DFT results

HNMe2 adsorbed on GaN(0001), with OH on three in four of the top Ga atoms and H2O on the rest (coverage 0.95 per nm², intact) was studied in r2SCAN+rVV10 (remark: the slab has an unscreened polarization field; the surface is metastable, as it has a lower form; at best metastable, as a reacted form is lower in r2SCAN+rVV10), where its O-H(surf)···N hydrogen bond length (shortest, H···N) equals 1.67 Å and its maximum adsorption-induced C–H bond length change equals -0.014 Å. the dissociation of adsorbed SiHN(CH3)2 into adsorbed SiN(CH3)2 and H on Mo(321) was studied in optB88-vdW//rev-vdW-DF2 (remark: not checked against measurements), where its reaction energy E_rxn, non-interacting separate adsorbates equals -0.62 eV. Within LAK with a full core hole on r2SCAN geometries, an O atom (neighbours Ga at 1.83 Å (which has 4 O), Ga at 1.88 Å (4 O), Zn at 2.07 Å (5 O); 3.77 Å from the defect) at an O vacancy (charge 0; the missing O was bonded to 1 In, 2 Ga and 1 Zn; nearest metals Zn at 1.5 Å, Ga at 1.7 Å, Ga at 2.3 Å, In at 2.4 Å and Ga at 3.7 Å) in low-density amorphous structure of InGaZnO4 at 5.53 grams per cubic centimetre (remark: such values missed their lab check; a learned potential made the glass) is found to have an O K-edge XAS onset shift vs. the same atom in the defect-free structure of -0.47 eV and an E_centroid(with defect) − E_centroid(without defect) for the same atom's O K-edge absorption of 0.09 eV. Within r²SCAN, an O monovacancy in α-Al2O3 in R-3c (spin magnetic moments of 0 and 1 μB in charge states 0 and -1, respectively) (remark: one charge is never the lowest (negative U)) is found to have a mass-weighted lattice relaxation ΔQ between the 0 and -1 charge states of 3.06 amu^½ Å and a max. atomic displacement, 0/-1 of 0.46 Å. The reaction O-[C4H12NSi]* + AlMe3 → O-AlMe2* + [C4H12NSi]Me (AlMe3 = trimethylaluminium) at a full inhibitor layer of bis(dimethylamino)dimethylsilane (bound by SiMe2(NMe2)2 + H* → SiC4H12N* + C2H7N; 2.1 per nm²) on amorphous SiO2 surface with an OH density of 4.1 nm⁻² (in-plane cell area 1.45 nm²) was studied in rev-vdW-DF2//r2SCAN+rVV10 (remark: not checked against measurements; one patch of a glass that a learned potential made; other bonds change too; the slab has a lower form), where its ΔE, separated reactants → separated products equals -1.00 eV. Within dielectric-dependent r2SCAN hybrid on r2SCAN geometries, As on Si's site at the C core of the basal 30° Shockley partial in SiC in P63mc (4H polytype, Burgers vector 1/3⟨1-100⟩, line along ⟨11-20⟩, glide plane (0001), core structure: glide set, with its core atoms paired along the line, one defect per 12.3 Å of line) (remark: the same calculation in r2SCAN missed its lab check in Si) is found to have a defect–dislocation binding energy for q = +1, positive for attraction of 0.22 eV. Al substituting for Hf in monoclinic HfO2 in P21/c (1×10²⁰ cm⁻³ of defects in the +1 charge state, neglecting phonon-carrier scattering) was studied in PBEsol (partly with r2SCAN force constants) + T-matrix and Boltzmann transport (remark: the same calculation in r2SCAN missed its lab check on dopants that give free carriers; the defect's scattering is probably a little low; the host's anharmonic force constants fit less well than usual; rough, as a distortion around the defect is nearly unstable), where its average phonon-defect relaxation rate 1/τ at 1.5 THz, force-constant change only equals 110 ns⁻¹, its average phonon-defect relaxation rate 1/τ at 2 THz, force-constant change only equals 29 ns⁻¹, its average phonon-defect relaxation rate 1/τ at 3 THz, force-constant change only equals 70 ns⁻¹, its average phonon-defect relaxation rate 1/τ at 4 THz, force-constant change only equals 81 ns⁻¹, its average phonon-defect relaxation rate 1/τ at 6 THz, force-constant change only equals 110 ns⁻¹ and its average phonon-defect relaxation rate 1/τ at 8 THz, force-constant change only equals 120 ns⁻¹. Within PBEsol + Landauer transport, the Σ3 (44-5)/(-2-27)[1-10] asymmetric tilt grain boundary of CsCl-structured RuAl (remark: the same calculation in r2SCAN missed its lab check on pure metals' clean boundaries) is found to have a RA product of 1.49 fΩ m², an electron reflection coefficient R (mean), (44-5) side incidence of 67.7 %, an electron reflection coefficient R (mean), (-2-27) side incidence of 66.1 % and an area-normalised Landauer conductance, G/A of 0.4490 ×10¹⁵ S/m². an isolated Cr⁰–Nb⁰ atom pair (lowest electronic state found, head-on collision, vs. center-of-mass energy) was studied in scalar-relativistic Hartree-Fock (remark: not checked against measurements), where its minimum approach distance at an energy of 3 eV equals 1.940 Å, its minimum approach distance at an energy of 10 eV equals 1.547 Å, its minimum approach distance at an energy of 30 eV equals 1.266 Å, its minimum approach distance at an energy of 100 eV equals 1.007 Å, its minimum approach distance at an energy of 300 eV equals 0.800 Å and its minimum approach distance at an energy of 1000 eV equals 0.586 Å. A surface F atom (bonded to Hf of the adsorbate; 0.2 Å below the adsorbate-free surface's top heavy atom) beside reacted HfCl4 (split into Cl3FHf (with F from the slab, on F) and Cl (on Si)) on F–Si(100)(2×1) with one Si–F bond per dimer atom (areal coverage of 0.85 per square nanometer) was studied in HSE06 ΔSCF on r2SCAN+rVV10 geometries (remark: its lab check passed, but had no case like this; other products may be lower), where its binding energy Eb of the fluorine 1s level with respect to the vacuum level of the surface without adsorbates (calibrated to one measured line) equals 690.72 eV. the gas-phase reaction W(vtms)(CO)5 → W(CO)5 + SiMe3(vinyl) (vtms: vinyltrimethylsilane) was studied in a collision-limit estimate on ωB97M(2)//PBE0-D3(BJ) (remark: not checked against measurements), where its upper-bound log10 k(p→∞) at 200 °C, with k in s⁻¹ equals 1.9, its upper-bound log10 k(p→∞) at 300 °C, with k in s⁻¹ equals 5.0 and its upper-bound log10 k(p→∞) at 400 °C, with k in s⁻¹ equals 7.2. Within optB88-vdW//rev-vdW-DF2, CO* → C* + O* on C-precovered Rh(111) (4.0 C atoms/nm²) (slab cell with a surface area of 1.01 nm²) (remark: the same calculation in rev-vdW-DF2 missed its lab check on clean surfaces' barriers; the layer rearranges into a higher form than its reference, and a lower one may exist) is found to have a forward activation barrier from the adsorbed reactant of 3.38 eV, an Ea of the reverse step, with the products adsorbed apart as the reference of 1.62 eV, an ETS relative to the gas-phase reactant of 1.56 eV and a transition-state energy relative to that on the clean surface, both referenced to the gas phase of 0.72 eV. Within transition-state theory on rev-vdW-DF2//r2SCAN+rVV10 (no better than guessing on published processes), the initial uptake of tricarbonyl(trimethylenemethane)ruthenium after the inhibitor 3-hexyne (100 Pa; a layer with a one-molecule gap in each cell wherever it stays) on clean Ru(0001) vs. methylated amorphous SiO2 as a proxy for SiOCH, with Si-CH3 and OH densities of 2.8 and 1.4 nm⁻² (10 Pa precursor partial pressure) (remark: this method missed its lab check on sticking probabilities; first steps on ideal surfaces, not a film's selectivity; one patch of a glass that a learned potential made; the limits are for a further step that takes 1 s or no time; the slab may have a lower form; this approach missed its lab check on selectivity; uptake on Ru(0001) is rough; uptake on SiOCH may be too low) is found to have a lower limit of log10 of the uptake-rate ratio Ru(0001)/SiOCH at 250 °C of -3.8, a lower limit of log10 of the uptake-rate ratio Ru(0001)/SiOCH at 350 °C of -3.3, an upper bound on log10 of the uptake-rate ratio, Ru(0001) to SiOCH, at 250 °C of -1.4 and an upper bound on log10 of the uptake-rate ratio, Ru(0001) to SiOCH, at 350 °C of 0.9. Within scalar-relativistic ωB97M-V, an isolated Ni⁰–Rb⁰ atom pair (state: lowest found, energy reference: free atoms) (remark: not checked against measurements) is found to have an interaction potential at an internuclear distance of 1.2 Å of 40.84 eV, an interaction potential at an internuclear distance of 1.3 Å of 25.42 eV, an interaction potential at an internuclear distance of 1.4 Å of 15.65 eV, an interaction potential at an internuclear distance of 1.5 Å of 9.522 eV, an interaction potential at an internuclear distance of 1.6 Å of 5.729 eV and an interaction potential at an internuclear distance of 1.8 Å of 2.071 eV. Within optB88-vdW//r2SCAN+rVV10, the reaction Hf(OtBu)4 → C16H35HfO4* + H* (by C-H scission; Hf(OtBu)4 = tetrakis(tert-butoxo)hafnium) at a full inhibitor layer of 3-hexyne (bound by hexyne → C6H9* + ½ H2; 3.2 per nm²) on clean Ru(0001) surface (in-plane cell area 1.57 nm²) (remark: not checked against measurements; the inhibitors move aside, over an unknown barrier) is found to have an energy of the adsorbed products relative to the separated reactants of 0.58 eV. the 180° (010) wall between ferroelectric domains of Pca21 orthorhombic Hf0.5Zr0.5O2 (with the tetragonal pattern reversed and the polar layers in register, which is locally Pbca, cations ordered in planes that alternate along c, at -2% biaxial strain across the polar axis) was studied in HSE06 on r2SCAN+rVV10 geometries (remark: not checked against measurements), where its domain wall energy equals -50.5 mJ/m² and its barrier for the whole wall to move one step with oxygen crossing the cation plane equals 216.9 mJ/m². the reaction [Cd(NH2OH)(H2O)5]²⁺ + NH2OH ⇌ [Cd(NH2OH)2(H2O)5]²⁺ in aqueous solution (ligand, in any protonation state: hydroxylamine) was studied in LC-ωPBE-D3(BJ)/SMD//B3LYP-D4 with no outer waters (remark: the same calculation in ωB97M-V/SMD missed its lab check; the method's mean absolute error on like measurements is 8.8 log units), where its log10 of the stability constant at 25 °C equals -0.6. The etch step (*N)2(*NH)SiH + HF(g) + H2O(g) → (*N)2(*NH)SiF + H2(g) + H2O(g) (HF replacing H, with H2O as the proton's relay) on β-Si3N4(0001) with 6.0 Si-H and 6.0 NH per nm² (1.50 nm² slab cell) was studied in r2SCAN+rVV10, where its Si-F separation at the saddle point (bond formed in the reaction) equals 1.82 Å, its O-H separation at the saddle point (bond formed in the reaction) equals 1.00 Å, its H-H distance at the transition state (a bond that the reaction forms) equals 0.99 Å, its F-H separation at the saddle point (bond broken in the reaction) equals 1.56 Å, its O-H separation at the saddle point (bond broken in the reaction) equals 1.25 Å and its Si-H separation at the saddle point (bond broken in the reaction) equals 1.63 Å. Within rev-vdW-DF2, a coherent epitaxial Co layer on clean MgO(100) (remark: the same calculation in r2SCAN+rVV10 missed its lab check on wetting) is found to have a per-atom energy of deposited monolayer 1 relative to the unstrained bulk metal (negative if the film wets the substrate) of 2.50 eV, an energy per atom to add ML 2, referenced to strain-free bulk metal of -0.53 eV, an energy per atom to add ML 3, referenced to strain-free bulk metal of 0.42 eV, an excess surface energy of the monolayer-covered substrate over the bare substrate, bulk-metal reference of 4.55 J m-2 and an Eb per atom at 1 ML vs. free atoms (positive = bound) of 2.67 eV. Within PBE0-D3(BJ)/SMD//B3LYP-D4, the wet-etch reaction in which HF in water breaks the Si-Si bond of silicon modeled as a SiH2(OH)-SiF3 cluster (explicit solvation by 3 further H2O, 1 mol dm⁻³ etchant, by an associative mechanism) (remark: this method missed its lab check; the change with temperature is unreliable) is found to have a log10 of the per-bond transition state theory rate in s⁻¹ at 80 °C in 1 M etchant of 5.1. Within RPBE, Si substituting for Al at the Σ9 (221)[1-10] symmetric tilt grain boundary in CsCl-type NiAl (one solute atom per 0.74 nm²) (remark: not checked against measurements; the cut leaves faces that lie above the crystal's plain ones) is found to have a ΔW_sep per solute atom (Rice-Wang), solute at the most stable site of either fracture surface, negative for embrittlement of -0.16 eV. An O atom (bonded to 1 In and 2 Ga; 3.44 Å from the defect) at interstitial H (charge -1; as a hydroxyl; nearest metals Ga at 2.4 Å, In at 2.5 Å, In at 2.8 Å, Ga at 2.9 Å and Ga at 3.0 Å) in amorphous oxide of In and Ga in the atomic ratio 1:2 was studied in r²SCAN (remark: such values missed their lab check; a learned potential made the glass; it may ionize in a larger cell; metals trap two of the electrons, and in HSE06 such forms are almost never as stable as charge +1), where its ¹⁷O C_Q equals 4.95 MHz and its quadrupole asymmetry parameter η equals 0.10. Within r²SCAN, a Ge dangling bond (backed by three O) with P in place of the Ge near the interface of nitrided GeO2 on Ge(001) (5.1 Å into the amorphous GeO2 from interface 1) (remark: one site in one model; shallow levels aren't counted) is found to have a charge state stable for all Fermi levels in the Ge band gap of 0.00 e. Within B3LYP-D4/C-PCM, the 1st intermediate of Ge-Si cleavage by aq. OH⁻ (Ge(OH)3-SiH3, cluster model for SiGe) (3 further explicit waters, etchant at 1 mol/L, associative path; at this point: adduct) is found to have a Ge–Si distance to the leaving group of 2.407 Å.